Simulation summary

crystal & space group & system & functional & theoretical minimum direct band gap [eV] \\
\hline
ScInGa2O6 & P-3m1 & +4.5% shear strain between [0001] and [1-100] & PBE & 2.043 \\